| formula | symmetry | system | functional | remark | result |
|---|---|---|---|---|---|
| orthorhombic ZrO₂ | #29 | substitutional tungsten on the zirconium site (W_Zr) | G0W0@r2SCAN + r2SCAN relaxation energies | spin-orbit coupling matters here, and is left out; less sure for a partly filled d or f shell; the carriers may be the host's own; a charge may not be stable; the host's gap may be too narrow; not converged with the cell's size; not checked against measurements | transition level above valence band (-3/-4) 5.28 eV |
| diamond-cubic Ge | #227 | lattice vacancy (Va_Ge), net spin 0 μB at charge 0 and 1 μB at charge -1 | DFT-r2SCAN | the spin is unsure; depends on the cell's size; this method missed its lab check | transition level above valence band (0/-1) 0.15 eV; transition level below conduction band (0/-1) 0.30 eV |
| wurtzite AlN | P63mc | Mg on Al's site next to interstitial H, in its lowest form at each charge | DD-r2SCAN | the pair may not be bound; not checked against measurements | transition level above valence band (0/-2) 4.51 eV; pressure coefficient of the transition level's height above the valence band (0/-2) 8 meV/GPa; pressure coefficient of the transition level's depth below the conduction band (0/-2) 35 meV/GPa |
| additional aluminum atom in the amorphous GeO₂ matrix | - | mean over cells' lowest sites | DD-PBE0 on r2SCAN geometries | not checked against measurements; a learned potential made the glass | transition level above valence band (+3/+1) 3.30 eV |
| vacancy of Se beside a vacancy of Se across the layer in free-standing monolayer GeSe (puckered) | - | - | r2SCAN+rVV10 | the same atoms are lower as another defect; such values missed their lab check | transition level above valence band (+1/0) -0.01 eV; transition level below conduction band (+1/0) 1.62 eV; transition level relative to the vacuum level (+1/0) -5.00 eV; transition level above valence band (0/-1) 1.28 eV; transition level below conduction band (0/-1) 0.32 eV; transition level relative to the vacuum level (0/-1) -3.71 eV |
| rhombohedral GaInZnO₄ | #160 | substitutional aluminum on the zinc site (Al_Zn) | DD-RSH-CAM + a hydrogenic model with r2SCAN's band mass | the host's gap may be too wide; this method missed its lab check | transition level above valence band (+1/0) 4.44 eV; transition level below conduction band (+1/0) 0.03 eV |
| interstitial Mo in amorphous SiOCN containing 11% H | - | mean over cells' lowest sites | DD-PBE0 on r2SCAN geometries | not checked against measurements; the glass is a bond-switching model | transition level above valence band (+1/0) 3.68 eV |
| hexagonal La2O3 | P-3m1 | Cr on La's site, in its lowest form at each charge | DFT-r2SCAN | not checked against measurements | transition level above valence band (0/-1) 2.52 eV; pressure coefficient of the transition level's height above the valence band (0/-1) 3 meV/GPa; pressure coefficient of the transition level's depth below the conduction band (0/-1) -1 meV/GPa |